Computed values

We ran transition-state theory on r2SCAN+rVV10 on the reaction C5HF6O2* + H2 → Hhfac + H* at a full inhibitor layer of hexafluoroacetylacetone (enol) (bound by Hhfac → C5HO2F6* + ½ H2; 2.7 per nm²) on bare Cu(111) (1.48 nm² cell, gas at 10 Pa) (remark: this method missed its lab check on layers' densities and losses; a lower path may exist) and found that its log₁₀ of the net reaction rate per surface site (s⁻¹) at 150 °C, side reactions ignored is -4.4, its log₁₀ of the net reaction rate per surface site (s⁻¹) at 250 °C, side reactions ignored is -3.1, its log₁₀ of the net reaction rate per surface site (s⁻¹) at 350 °C, side reactions ignored is -2.2 and its log₁₀ of the net reaction rate per surface site (s⁻¹) at 450 °C, side reactions ignored is -1.5.

We ran transition-state theory on HSE06-D3(BJ)//r2SCAN+rVV10 on the reaction O-H* + Mo(NtBu)2(NMe2)2 → O-Mo(NtBu)2(NMe2)* + HNMe2 (Mo(NtBu)2(NMe2)2 = bis(tert-butylimido)bis(dimethylamido)molybdenum) at a full inhibitor layer of bis(dimethylamino)dimethylsilane (bound by SiMe2(NMe2)2 + H* → SiC4H12N* + C2H7N; 1.8 per nm²) on amorphous Al2O3 with 7.2 OH per nm² (1.11 nm² cell, gas at 10 Pa) (remark: not checked against measurements; an unconfirmed saddle; crowded by its periodic images; one patch of a glass that a learned potential made; the separated products may be too high; the slab has a lower form; with estimated vibrations) and found that its log₁₀ of the net reaction rate per surface site (s⁻¹) at 150 °C, side reactions ignored is -12.8, its log₁₀ of the net reaction rate per surface site (s⁻¹) at 250 °C, side reactions ignored is -11.6 and its log₁₀ of the net reaction rate per surface site (s⁻¹) at 350 °C, side reactions ignored is -10.7.

When the reaction CoCp(CO)2 → Co(C5H5)(CO)* + CO (CoCp(CO)2 = dicarbonyl(cyclopentadienyl)cobalt) on a-SiO2 with a surface OH coverage of 4.1 per nm² (1.45 nm² supercell, gas pressure 10 Pa) is calculated with transition-state theory on r2SCAN+rVV10 (remark: this method missed its lab check on sticking probabilities; one patch of a glass that a learned potential made; the slab has a lower form; with estimated vibrations), the log₁₀ of the net reaction rate per surface site (s⁻¹) at 150 °C, side reactions ignored is -15.5, the log₁₀ of the net reaction rate per surface site (s⁻¹) at 250 °C, side reactions ignored is -12.6, the log₁₀ of the net reaction rate per surface site (s⁻¹) at 350 °C, side reactions ignored is -10.6 and the log₁₀ of the net reaction rate per surface site (s⁻¹) at 450 °C, side reactions ignored is -9.1.

When the reaction HfI4 → HfI3* + I* at a full inhibitor layer of trimethoxy(propyl)silane (bound by Si(nPr)(OMe)3 → SiC5H13O2* + CH2O* + ½ H2; 2.0 per nm²) on bare W(110) (1.48 nm² cell, gas at 10 Pa) is calculated with transition-state theory on rev-vdW-DF2//r2SCAN+rVV10 (remark: not checked against measurements; from a constrained structure, not a true saddle; the inhibitors move aside, over an unknown barrier; the product can fall back, so it assumes a further step that takes 1 s; with estimated vibrations), the log₁₀ of the net reaction rate per surface site (s⁻¹) at 150 °C, side reactions ignored is -3.7, the log₁₀ of the net reaction rate per surface site (s⁻¹) at 250 °C, side reactions ignored is -5.7 and the log₁₀ of the net reaction rate per surface site (s⁻¹) at 350 °C, side reactions ignored is -7.1.

We ran transition-state theory on HSE06-D3(BJ)//r2SCAN+rVV10 on the reaction C3H9OSi* + H2 → C3H10OSi + H* at a full inhibitor layer of (dimethylamino)trimethylsilane (bound by SiMe3(NMe2) + H* → SiC3H9* + C2H7N; 2.5 per nm²) on a-HfO2 with a surface OH coverage of 6.7 per nm² (1.19 nm² supercell, gas pressure 10 Pa) (remark: r2SCAN+rVV10 missed its lab check on layers' densities and losses; one patch of a glass that a learned potential made) and found that its log₁₀ of the net reaction rate per surface site (s⁻¹) at 150 °C, side reactions ignored is -16.9, its log₁₀ of the net reaction rate per surface site (s⁻¹) at 250 °C, side reactions ignored is -13.2, its log₁₀ of the net reaction rate per surface site (s⁻¹) at 350 °C, side reactions ignored is -10.8 and its log₁₀ of the net reaction rate per surface site (s⁻¹) at 450 °C, side reactions ignored is -9.0.

When the reaction C4H7O2* + H* → nPrCOOH at a full inhibitor layer of butanoic acid (bound by nPrCOOH + NH2* → C4H7O2* + NH3; 4.3 per nm²) on amorphous Si3N4 with 4.3 NH2 and 4.3 NH per nm² (1.16 nm² cell) is calculated with transition-state theory on optB88-vdW//r2SCAN+rVV10 (remark: r2SCAN+rVV10 missed its lab check on layers' densities and losses; a higher saddle may lie on the way; its edge-sharing tetrahedra may be unusually reactive; one patch of a glass that a learned potential made; the loss may only thin the layer; the slab has a lower form; with estimated vibrations), the log₁₀ of the net reaction rate per surface site (s⁻¹) at 150 °C, side reactions ignored is -33.2, the log₁₀ of the net reaction rate per surface site (s⁻¹) at 250 °C, side reactions ignored is -23.5, the log₁₀ of the net reaction rate per surface site (s⁻¹) at 350 °C, side reactions ignored is -16.9 and the log₁₀ of the net reaction rate per surface site (s⁻¹) at 450 °C, side reactions ignored is -12.2.

We ran transition-state theory on rev-vdW-DF2//r2SCAN+rVV10 on the reaction Mo(cht)(CO)3 → Mo(cht)(CO)2* + CO (Mo(cht)(CO)3 = tricarbonyl(cycloheptatriene)molybdenum) on TiN(111), with a full layer of O in the places of the next N, and H on one O in three (0.93 nm² cell, gas at 10 Pa) (remark: this method missed its lab check on sticking probabilities; a higher saddle may lie on the way) and found that its log₁₀ of the net reaction rate per surface site (s⁻¹) at 150 °C, side reactions ignored is -12.6, its log₁₀ of the net reaction rate per surface site (s⁻¹) at 250 °C, side reactions ignored is -10.6, its log₁₀ of the net reaction rate per surface site (s⁻¹) at 350 °C, side reactions ignored is -9.1 and its log₁₀ of the net reaction rate per surface site (s⁻¹) at 450 °C, side reactions ignored is -8.1.

We ran transition-state theory on rev-vdW-DF2//r2SCAN+rVV10 on the reaction Ru(tmm)(CO)3 → C7H5O3Ru* + H* (by C-H scission; Ru(tmm)(CO)3 = tricarbonyl(trimethylenemethane)ruthenium) at a full inhibitor layer of methanethiol (bound by MeSH → CH3S* + ½ H2; 6.3 per nm²), less one molecule per cell, on bare Ru(0001) (1.57 nm² cell, gas at 10 Pa) (remark: not checked against measurements; an unconfirmed saddle; assumes that the H is carried off; other bonds change too; the inhibitors move aside, over an unknown barrier; with estimated vibrations) and found that its log₁₀ of the net reaction rate per surface site (s⁻¹) at 150 °C, side reactions ignored is -5.0, its log₁₀ of the net reaction rate per surface site (s⁻¹) at 250 °C, side reactions ignored is -4.3 and its log₁₀ of the net reaction rate per surface site (s⁻¹) at 350 °C, side reactions ignored is -3.8.

We ran transition-state theory on rev-vdW-DF2//r2SCAN+rVV10 on the reaction SiH2(NEt2)2 → SiH(NEt2)2* + H* (SiH2(NEt2)2 = bis(diethylamino)silane) at a full inhibitor layer of (dimethylamino)trimethylsilane (bound by SiMe3(NMe2) → SiC5H14N* + ½ H2; 2.0 per nm²), less one molecule per cell, on pristine Mo(110) (1.54 nm² supercell, gas pressure 10 Pa) (remark: not checked against measurements; assumes that the H is carried off; with estimated vibrations) and found that its log₁₀ of the net reaction rate per surface site (s⁻¹) at 150 °C, side reactions ignored is 4.3, its log₁₀ of the net reaction rate per surface site (s⁻¹) at 250 °C, side reactions ignored is 4.2 and its log₁₀ of the net reaction rate per surface site (s⁻¹) at 350 °C, side reactions ignored is 4.2.